Simulation summary

the first transition state in the aqueous cleavage of the Si-H bond of Si(OSiH3)3-H (a cluster model of silicon's native oxide) by H2F3⁻, 3 further explicit waters, etchant at 1 mol/L, associative path; at this point: Si-F forms and 2 H transfers by B3LYP-D4/C-PCM -> distance between the central Si and the leaving H 1.459 angstrom, imaginary-mode frequency νi (magnitude) 595 cm-1, bond-forming Si–F distance 2.523 angstrom, angle between the forming bond and the leaving-group bond 72 degrees
first transition state in the aqueous cleavage of the Si-H bond of Si(GeH3)(OH)2-H (a cluster model of SiGe) by water, 3 further explicit waters, in pure water, associative path; at this point: Si-O forms and 2 H transfers by B3LYP-D4/C-PCM -> distance between the central Si and the leaving H 1.495 angstrom, imaginary-mode frequency νi (magnitude) 666 cm-1, bond-forming Si–O distance 1.799 angstrom, angle between the forming bond and the leaving-group bond 91 degrees
intermediate in the aqueous oxidation of the Si-H bond of Si(NH2)3-H (a cluster model of hydrogen-rich nitride or polysilazane) by peracetic acid, 3 further explicit waters, etchant at 1 mol/L, multistep oxidation; at this point: adduct by B3LYP-D4/C-PCM -> distance between the central Si and the leaving H 1.489 angstrom, silicon–oxygen distance in the new bond 1.819 angstrom, angle of the new bond relative to the bond to the leaving group 84 degrees
gas-phase reaction Si(CH3)3(OCH3) + SiH(OSiH3)3 → SiH(CH3)3 + Si(OCH3)(OSiH3)3, second reactant: a molecular model of a hydride; surface modeled: silica by ωB97X-D3(BJ) -> Si–H internuclear separation for the new bond in the first-listed product 1.49 angstrom, Mayer bond order of the new Si-H bond in the first product 0.94, Si Hirshfeld charge (first product) 0.36 e, length of the newly formed Si–O bond in the second product 1.62 angstrom, Mayer bond index for the Si-O bond formed in the second product 1.24, net charge on the second product's reaction-site silicon from Hirshfeld population analysis 0.60 e
second intermediate in the aqueous cleavage of the Si-H bond of Si(GeH3)2(OH)-H (a cluster model of SiGe) by F⁻, 3 further explicit waters, etchant at 1 mol/L, associative path; at this point: with the bond broken and a new group on the center by B3LYP-D4/C-PCM -> distance between the central Si and the leaving H 4.234 angstrom, silicon–fluorine distance in the new bond 1.646 angstrom, angle of the new bond relative to the bond to the leaving group 62 degrees
the gas-phase abstraction SiH2(CH3)2 + Br → SiH(CH3)2 + HBr by ωB97X-D3(BJ) -> internuclear separation of the reacting Si–H bond in the first reactant 1.49 angstrom, MBO of the reacting Si–H bond in reactant 1 0.95, Hirshfeld partial charge on the Si atom of the first reactant 0.34 e
gaseous SiH(OEt)2⁺, singlet, cation of: diethoxohydridosilicon by ωB97X-D3(BJ) -> r(Si-H) (center to ligand) 1.457 angstrom, r(Si-O) (center to ligand) 1.551 angstrom, H–Si–O valence angle 115 degrees, O–Si–O angle 130 degrees
intermediate in the aqueous cleavage of the Si-H bond of Si(SiH3)(CH3)(OH)-H (a cluster model of silicon with carbon) by OH⁻, 3 further explicit waters, etchant at 1 mol/L, associative path; at this point: adduct by B3LYP-D4/C-PCM -> distance between the central Si and the leaving H 1.493 angstrom
second transition state in the aqueous oxidation of the Si-H bond of Si(SiH3)(NH2)(OH)-H (a cluster model of silicon with nitrogen) by peracetic acid, 3 further explicit waters, etchant at 1 mol/L, multistep oxidation; at this point: H-O forms, Si-H breaks and O-O breaks by B3LYP-D4/C-PCM -> distance between the central Si and the leaving H 1.582 angstrom, imaginary-mode frequency νi (magnitude) 592 cm-1
second transition state in the aqueous oxidation of the Si-H bond of SiH-H on an edge of a ten-atom cage cut from silicon and capped with H, as on a (100) face (a cluster model of silicon) by HO2⁻, 3 further explicit waters, etchant at 1 mol/L, multistep oxidation; at this point: H-O forms, Si-H breaks, O-O breaks and H transfer by B3LYP-D4/C-PCM -> distance between the central Si and the leaving H 1.623 angstrom, imaginary-mode frequency νi (magnitude) 655 cm-1
gaseous SiH3Ph, name: phenylsilane by ωB97X-D3(BJ) -> r(Si-H) (center to ligand) 1.487 angstrom, r(Si-C) (center to ligand) 1.867 angstrom, smallest carbon–silicon–hydrogen angle 109 degrees, largest ∠C–Si–H 111 degrees, smallest hydrogen–silicon–hydrogen angle 108 degrees, largest H–Si–H bond angle 109 degrees
second intermediate in the aqueous cleavage of the Si-H bond of Si(OSiH3)3-H (a cluster model of silicon's native oxide) by OH⁻ with N(CH3)4⁺, 3 further explicit waters, etchant at 1 mol/L, its parts already together, associative path; at this point: with the bond broken and a new group on the center by B3LYP-D4/C-PCM -> distance between the central Si and the leaving H 3.464 angstrom
gas-phase abstraction reaction of O atoms with SiHCl3 to give SiCl3 and OH by ωB97X-D3(BJ) -> internuclear separation of the reacting Si–H bond in the first reactant 1.47 angstrom, MBO of the reacting Si–H bond in reactant 1 0.94, Hirshfeld partial charge on the Si atom of the first reactant 0.35 e
gaseous SiH3Et⁺, doublet, cation of: ethylsilane by ωB97X-D3(BJ) -> r(Si-H) (center to ligand) 1.470 angstrom, r(Si-C) (center to ligand) 2.176 angstrom, smallest carbon–silicon–hydrogen angle 99 degrees, largest ∠C–Si–H 100 degrees, H–Si–H angle 117 degrees
reactant complex for gas-phase oxidative addition of SiH2Cl2 to CuI to give CuH(SiHCl2)I, multiplicity = 1 by ωB97X-D3(BJ) -> Si-H bond length (bond that breaks during the reaction) 1.47 angstrom, Si–H Mayer BO (bond cleaved in the reaction) 0.95, Cu–Si distance (bond formed in the reaction) 2.89 angstrom, Cu-Si MBO (bond formed on reaction) 0.09, Cu–H distance (bond formed in the reaction) 3.03 angstrom, Cu-H MBO (bond formed on reaction) 0.00
second transition state in the aqueous cleavage of the Si-H bond of SiH(SiH3)2-H (a cluster model of silicon) by HF2⁻, 6 further explicit waters, etchant at 1 mol/L, associative path; at this point: Si-H breaks and H transfer by B3LYP-D4/C-PCM -> distance between the central Si and the leaving H 1.908 angstrom, imaginary-mode frequency νi (magnitude) 491 cm-1